Calculated properties

Within r²SCAN, a neutral In vacancy (next to 1 As and 3 Sb) in In3Al4AsSb6 (R3m) (supercell of 42 atoms) is found to have a mean outward relaxation of the nearest neighbours around the defect of -0.464 Å and a maximum displacement of a host atom from its unrelaxed position of 0.545 Å. Within r²SCAN, a neutral Te vacancy in Zn3S2Te (Imm2) (supercell of 30 atoms) is found to have a mean outward relaxation of the nearest neighbours around the defect of -0.148 Å and a maximum displacement of a host atom from its unrelaxed position of 0.792 Å. Within r²SCAN, a neutral O vacancy (site 1 of 4) in HfW2TiO8 (Imm2) (supercell of 36 atoms) is found to have a mean outward relaxation of the nearest neighbours around the defect of 0.000 Å and a maximum displacement of a host atom from its unrelaxed position of 0.103 Å. Within r²SCAN, a neutral C vacancy (next to 3 Nb and 3 Y) in Y2Nb2C3 (P-1) (supercell of 35 atoms) is found to have a mean outward relaxation of the nearest neighbours around the defect of 0.076 Å and a maximum displacement of a host atom from its unrelaxed position of 0.156 Å. A neutral Si vacancy (site 3 of 7) in Ge3Si13 (P1) (supercell of 32 atoms) was studied in r²SCAN, where its mean outward relaxation of the nearest neighbours around the defect equals -0.517 Å and its maximum displacement of a host atom from its unrelaxed position equals 1.937 Å. Within r²SCAN, a neutral Ni vacancy in HfNiGe (F-43m) (supercell of 24 atoms) is found to have a mean outward relaxation of the nearest neighbours around the defect of -0.064 Å and a maximum displacement of a host atom from its unrelaxed position of 0.173 Å. Within r²SCAN, a neutral Al-on-Zn antisite defect in Y3Zn2Al7 (R-3m) (supercell of 48 atoms) is found to have a mean outward relaxation of the nearest neighbours around the defect of 0.038 Å and a maximum displacement of a host atom from its unrelaxed position of 0.042 Å. Within r²SCAN, a neutral Pb vacancy (next to 6 S) in Pb3S2Se (P4/mmm) (supercell of 24 atoms) is found to have a mean outward relaxation of the nearest neighbours around the defect of 0.034 Å and a maximum displacement of a host atom from its unrelaxed position of 0.234 Å. Within PBEsol, a neutral Sn vacancy (4-fold site) in BaSn4Sb2 (R-3m) (supercell of 28 atoms) is found to have a mean outward relaxation of the nearest neighbours around the defect of -0.129 Å and a maximum displacement of a host atom from its unrelaxed position of 0.314 Å. Within r²SCAN, a neutral W vacancy in A15 W3Si (Pm-3n) (32-atom cell) is found to have a mean outward relaxation of the nearest neighbours around the defect of -0.046 Å and a maximum displacement of a host atom from its unrelaxed position of 0.140 Å. Within r²SCAN, a neutral In vacancy (site 2 of 5) in In5AsSb4 (Cm) (30-atom cell) is found to have a mean outward relaxation of the nearest neighbours around the defect of -0.385 Å and a maximum displacement of a host atom from its unrelaxed position of 0.448 Å. A neutral Mo-on-Nb antisite defect (site 2 of 2) in TaNb2MoS8 (Pmm2) (supercell of 24 atoms) was studied in r2SCAN+D3(BJ), where its mean outward relaxation of the nearest neighbours around the defect equals -0.035 Å and its maximum displacement of a host atom from its unrelaxed position equals 0.085 Å. A neutral Si vacancy (next to 6 Ir and 3 Ti) in TiIrSi (P31m) (27-atom cell) was studied in r²SCAN, where its mean outward relaxation of the nearest neighbours around the defect equals -0.118 Å and its maximum displacement of a host atom from its unrelaxed position equals 0.354 Å. Within r²SCAN, a neutral Ga vacancy (site 1 of 8) in Ga8P5As3 (P1) (supercell of 32 atoms) is found to have a mean outward relaxation of the nearest neighbours around the defect of -0.070 Å and a maximum displacement of a host atom from its unrelaxed position of 0.126 Å. Within r2SCAN+D3(BJ), a neutral S vacancy (site 4 of 5) in Ti2Mo2S5Se3 (P3m1) (36-atom cell) is found to have a mean outward relaxation of the nearest neighbours around the defect of 0.053 Å and a maximum displacement of a host atom from its unrelaxed position of 0.159 Å. A neutral Ga vacancy (next to 4 P) in InGa3P3Sb (Pm) (32-atom cell) was studied in r²SCAN, where its mean outward relaxation of the nearest neighbours around the defect equals -0.063 Å and its maximum displacement of a host atom from its unrelaxed position equals 0.228 Å. A neutral Hf vacancy in HfTiFeIr (F-43m) (supercell of 32 atoms) was studied in PBEsol, where its mean outward relaxation of the nearest neighbours around the defect equals -0.018 Å and its maximum displacement of a host atom from its unrelaxed position equals 0.116 Å. A neutral Si-on-Fe antisite defect in Ca3Fe3Si2SbO14 (P321) (supercell of 46 atoms) was studied in r²SCAN (remark: not the ground state), where its mean outward relaxation of the nearest neighbours around the defect equals -0.239 Å and its maximum displacement of a host atom from its unrelaxed position equals 0.289 Å. Within r²SCAN, a neutral Ni vacancy (next to 1 Pt and 7 Si) in PtNi3Si5 (P3m1) (supercell of 36 atoms) is found to have a mean outward relaxation of the nearest neighbours around the defect of -0.070 Å and a maximum displacement of a host atom from its unrelaxed position of 0.302 Å. Within r²SCAN, a neutral La vacancy (9-fold site) in La8SiSb5 (I-4) (supercell of 28 atoms) is found to have a mean outward relaxation of the nearest neighbours around the defect of -0.015 Å and a maximum displacement of a host atom from its unrelaxed position of 0.378 Å. Within r²SCAN, a neutral O vacancy (next to 1 Mn and 2 Ti) in TiMnO4 (P21/c) (supercell of 36 atoms) is found to have a mean outward relaxation of the nearest neighbours around the defect of 0.126 Å and a maximum displacement of a host atom from its unrelaxed position of 0.163 Å. Within r²SCAN, a neutral Ce vacancy in CeCu2Si2 (I4/mmm) (supercell of 25 atoms) is found to have a mean outward relaxation of the nearest neighbours around the defect of -0.015 Å and a maximum displacement of a host atom from its unrelaxed position of 0.024 Å. A neutral Al vacancy in Ga2AlP3 (Cc) (supercell of 48 atoms) was studied in r²SCAN (remark: doubtful: the k-mesh, or the interpolation on it, may be too coarse), where its mean outward relaxation of the nearest neighbours around the defect equals -0.054 Å and its maximum displacement of a host atom from its unrelaxed position equals 0.119 Å. Within r²SCAN, a neutral Sn vacancy (site 3 of 3) in Ba2Pt3AgSn4 (P-4m2) (supercell of 30 atoms) is found to have a mean outward relaxation of the nearest neighbours around the defect of -0.222 Å and a maximum displacement of a host atom from its unrelaxed position of 0.956 Å. A neutral Ru vacancy in Hf2RuGe2 (P4/mbm) (30-atom cell) was studied in r²SCAN, where its mean outward relaxation of the nearest neighbours around the defect equals -0.065 Å and its maximum displacement of a host atom from its unrelaxed position equals 0.153 Å. A neutral Rh vacancy (next to 8 Rh and 4 Ti) in TiRh5Zn2 (I4/mmm) (supercell of 32 atoms) was studied in r²SCAN, where its mean outward relaxation of the nearest neighbours around the defect equals -0.048 Å and its maximum displacement of a host atom from its unrelaxed position equals 0.104 Å. Within r²SCAN, a neutral Ni-on-Fe antisite defect (next to 3 Fe, 8 Ni and 1 Pd) in Fe4PdNi7 (P-1) (supercell of 24 atoms) is found to have a mean outward relaxation of the nearest neighbours around the defect of -0.009 Å and a maximum displacement of a host atom from its unrelaxed position of 0.085 Å. A neutral Bi vacancy (site 1 of 2) in BaBi4O6Cl2 (I4/mmm) (supercell of 26 atoms) was studied in r2SCAN+D3(BJ), where its mean outward relaxation of the nearest neighbours around the defect equals 0.078 Å and its maximum displacement of a host atom from its unrelaxed position equals 0.518 Å. Within r²SCAN, a neutral As vacancy in CsNaPtAs2 (C2/c) (supercell of 30 atoms) is found to have a mean outward relaxation of the nearest neighbours around the defect of -0.032 Å and a maximum displacement of a host atom from its unrelaxed position of 0.317 Å. Within r²SCAN, a neutral Mo-on-Ni antisite in SrMoNiP2 (I-4m2) (25-atom cell) is found to have a mean outward relaxation of the nearest neighbours around the defect of 0.111 Å and a maximum displacement of a host atom from its unrelaxed position of 0.112 Å. A neutral Ta vacancy (site 2 of 2) in MgTa4Rh5 (P4/mmm) (supercell of 40 atoms) was studied in r²SCAN, where its mean outward relaxation of the nearest neighbours around the defect equals -0.111 Å and its maximum displacement of a host atom from its unrelaxed position equals 0.278 Å. A neutral Al-on-Ga antisite (site 1 of 2) in InGa6AlN8 (P-4m2) (32-atom cell) was studied in r²SCAN, where its mean outward relaxation of the nearest neighbours around the defect equals -0.055 Å and its maximum displacement of a host atom from its unrelaxed position equals 0.057 Å.